Simulation summary

Rb₂LiAlF₆ (P3̄m1), biaxially strained by -1% in the (112̄0) plane | PET-MAD-S 1.6 (machine-learned potential) | lowest zone-center optical phonon frequency (negative if imaginary) 57.02 cm-1
Pt₃Ga (R3̄m) | PET-OMat-S (machine-learned potential) | max. Γ phonon freq. (computed cell) 192.6 cm-1
Ti₂Co₃NiAl₆ (I4mm) | HISS | theoretical band-gap energy 0.00 eV
ordered MoS₀.₅SeTe₀.₅ (R3m), biaxially strained by -1.2% in the (0001) plane | rVV10 | lowest zone-center optical phonon frequency (negative if imaginary) 25.63 cm-1